an extra Na atom in porous organosilicate glass (SiCOH) with two methyl groups to three Si, charge 0, mean over cells; PBEsol on r2SCAN geometries (remark: not checked against measurements; the glass is a bond-switching model); diffusion barrier for 10 Å of travel starting at the global-minimum site: 0.23 eV
hexagonal La₂O₃, V_La, in its lowest form at each charge; DFT-r2SCAN (remark: not checked against measurements); lowest principal elastic dipole moment at charge -3 and E_F = E_v (positive sign: defect expands the lattice): 2.9 eV; elastic dipole P_mid (intermediate eigenvalue, positive for outward expansion of the crystal), charge -3, E_F = VBM: 12.4 eV; P_max(q = -3, E_F = E_VBM), largest eigenvalue of the elastic dipole tensor (positive = expansion): 12.4 eV